InScAl2Se6 (indium scandium aluminum selenide) [Cm] by MACE-MPA-0+D3(BJ) (machine-learned potential) → ΔHf -0.94 eV/atom